With DFT (LDA), we obtain for intermetallic TiRh$_2$ (Cmmm, no. 65) a near-Fermi-level density of states (DOS, window half-width ≈ 0.2 eV) of 0.710 states/eV per atom.
Calculations on ordered PbGe$_{0.5}$Sn$_{0.5}$ (Pmm2, no. 25) (at 3 GPa) with hybrid DFT (HSE06) yield a near-Fermi-level density of states (DOS, window half-width ≈ 0.2 eV) of 0.153 states/eV per atom.
Calculations on PdAg (Pmmn) (on the lattice of AuAg) with r2SCAN-L yield a near-Fermi-level density of states (DOS, window half-width ≈ 0.2 eV) of 0.591 states/eV per atom and an avg. Fermi velocity v$_F$ of 3.810 10⁵ m/s.
With r2SCAN+SOC, we obtain for strontium ruthenium gallium nitride (Sr$_2$RuGaN) (P4/mmm, no. 123) a near-Fermi-level density of states (DOS, window half-width ≈ 0.2 eV) of 0.411 states/eV per atom.